Computed values

At the PBEsol level, Hf$_{4}$Cr (#87) (lattice parameters set to Ta$_{4}$Cr values) shows a density of electronic states g(E) within roughly 0.2 eV on either side of the Fermi level of 1.069 states/eV per atom.